{"compound": "La₂MoAl₈", "space_group": "No. 123", "method": "GGA-PBE", "energy of formation [eV/atom]": -0.21}
{"compound": "La₄AgHgCu₂Sb₈", "space_group": "No. 121", "method": "GGA-PBE", "lattice constant a [Å]": 6.293, "lattice constant c [Å]": 21.33, "density [g/cm³]": 7.728, "mean distance to the nearest neighbour [Å]": 3.026, "shortest distance from Cu to its first shell of neighbours [Å]": 2.848, "longest distance from Cu to its first shell of neighbours [Å]": 3.555}
{"compound": "MgCoO₂", "space_group": "No. 31", "system": "(010) in-plane biaxial strain of -1%", "method": "GGA-PBEsol", "longest distance from O to its first shell of neighbours [Å]": 1.969, "strain normal to the (010) plane [%]": 1.228}
{"compound": "MgCdHgTe₃", "space_group": "No. 156", "method": "PET-MAD-S 1.6 (machine-learned potential)", "remark": "without LO-TO splitting", "top optical phonon [cm-1]": 262}
{"compound": "MnFeCoPd", "space_group": "Amm2", "system": "-1.5% biaxial strain in the (001) plane", "method": "GGA-PBE", "volume [Å³/atom]": 13.0}
{"compound": "ScTaO₄", "space_group": "No. 65", "system": "(100) in-plane biaxial strain of -2%", "method": "GGA-PBEsol", "lattice constant a [Å]": 6.709, "lattice constant b [Å]": 6.715, "lattice constant c [Å]": 3.050, "density [g/cm³]": 7.008, "mean distance to the nearest neighbour [Å]": 1.987, "shortest distance from Ta to its first shell of neighbours [Å]": 1.959}
{"compound": "Pb₂SiC", "space_group": "No. 8", "method": "r²SCAN", "density [g/cm³]": 7.967, "mean distance to the nearest neighbour [Å]": 2.205, "lattice constant a [Å]": 11.76, "lattice constant b [Å]": 3.674, "lattice constant c [Å]": 8.962, "β of the conventional cell [°]": 101.8}
{"compound": "BaTiO₃", "space_group": "No. 221", "system": "keeping the PbTiO₃ lattice", "experiment": "unstrained BaTiO3 (P4mm): longitudinal speed of sound = 5470 m/s (298 K, poled ceramic, along poling axis, constant D (piezoelectrically stiffened)), transverse speed of sound = 3.03 km/s (density 5.5 g/cm3); unstrained BaTiO3 (tetragonal, P4mm): Poisson's ratio = 0.332 (293 K, polycrystal average from single-crystal data)", "method": "GGA-PBEsol", "Poisson's ratio (Hill average)": 0.247, "longitudinal speed of sound in a polycrystal [km/s]": 7.840, "transverse speed of sound in a polycrystal [km/s]": 4.546, "elastic Debye temperature [K]": 655.2}
{"compound": "Sc2InAlN4", "space_group": "Pmmm", "system": "at 20 GPa", "method": "DFT-LDA", "volume [Å³/atom]": 9.8}
{"compound": "CTe₃O", "space_group": "No. 8", "method": "rev-vdW-DF2", "energy of formation [eV/atom]": 0.42}
{"compound": "PdPb₄", "space_group": "No. 68", "system": "+0.5% [010] uniaxial strain", "method": "GGA-PBEsol", "volume [Å³/atom]": 26.9}
{"compound": "ScCdInO₄", "space_group": "No. 160", "method": "SevenNet-l3i5+D3(BJ) (machine-learned potential)", "energy of formation [eV/atom]": -2.11}
{"compound": "MoAs", "space_group": "No. 194", "method": "SevenNet-l3i5 (machine-learned potential)", "energy of formation [eV/atom]": -0.15}
{"compound": "WMo2S6", "system": "sheet, +2.4% biaxial strain in its plane", "method": "TPSS", "ionization energy [eV]": 5.76}
{"compound": "Mn₂Ni₄InGa", "space_group": "No. 166", "system": "-3.6% [1-100] uniaxial strain", "method": "GGA-PBEsol", "lattice constant c [Å]": 20.48, "density [g/cm³]": 8.894, "mean distance to the nearest neighbour [Å]": 2.451, "shortest distance from Mn to its first shell of neighbours [Å]": 2.437, "longest distance from Mn to its first shell of neighbours [Å]": 2.999, "mean transverse strain [%]": 1.525}
{"compound": "CaIn₂Si₂", "space_group": "No. 99", "method": "MACE-MPA-0 (machine-learned potential)", "remark": "without LO-TO splitting", "top optical phonon [cm-1]": 245}
{"compound": "Sc₂InN₃", "space_group": "No. 123", "system": "+4.5% [001] uniaxial strain", "method": "GGA-PBEsol", "remark": "without LO-TO splitting", "top optical phonon [cm-1]": 559}
{"compound": "InGaAlAs3", "space_group": "P3m1", "method": "GGA-PBEsol", "lowest optical phonon at the zone centre (negative if imaginary) [cm⁻¹]": 43.64}
{"compound": "LaInGa", "space_group": "No. 187", "method": "GGA-PBE", "density of states within about 0.2 eV of the Fermi level [states/eV per atom]": 0.555, "mean Fermi velocity [10⁵ m/s]": 4.937}
{"compound": "ordered Hf₀.₂₅Zr₀.₇₅O₂", "space_group": "No. 25", "system": "+1% [010] uniaxial strain", "method": "GGA-PBEsol", "energy relative to the unstrained cell [meV/atom]": 0.729, "uniaxial stress, positive in tension [GPa]": 2.310}
{"compound": "Pb2ZrTiO6", "space_group": "P4/mmm", "system": "at 12 GPa", "method": "r²SCAN", "lattice constant a [Å]": 3.992, "lattice constant c [Å]": 7.907, "density [g/cm³]": 8.560, "mean distance to the nearest neighbour [Å]": 2.111, "shortest distance from Pb to its first shell of neighbours [Å]": 2.742, "longest distance from Pb to its first shell of neighbours [Å]": 2.878}
{"compound": "TiW", "space_group": "No. 221", "method": "GGA-PBEsol", "density of states within about 0.2 eV of the Fermi level [states/eV per atom]": 1.617, "mean Fermi velocity [10⁵ m/s]": 4.599, "energy relative to the R3 structure [meV/atom]": 33.44}
{"compound": "Cs₂HgCl₄", "space_group": "No. 4", "system": "(010) in-plane biaxial strain of -1.6%", "method": "HSE06@PBE", "calculated smallest direct gap [eV]": 4.423}
{"compound": "γ-TeO₂", "space_group": "No. 19", "system": "(001) in-plane biaxial strain of +0.75%", "method": "GGA-PBE", "longest distance from O to its first shell of neighbours [Å]": 2.104, "strain normal to the (001) plane [%]": -0.338}